Simulation summary

At the binary-encounter-Bethe (BEB) theory on Hartree-Fock orbitals with an ωB97M-V threshold level, gaseous MoCl(CO)4 (name: tetracarbonylchloromolybdenum) (remark: not checked against measurements; Hartree-Fock's electronic state may differ from DFT's) shows a peak total electron-impact ionization cross section of 17.5 Å² and an electron energy at the peak of the ionization cross section of 87 eV.

At the PBE0-D3(BJ)//ωB97X-D3(BJ) level, the gas-phase DI process e⁻ + Ir(CO)(NO) → 2e⁻ + Ir(CO)⁺ + NO (remark: not checked against measurements) shows a thermochemical threshold energy at 0 K of 11.15 eV.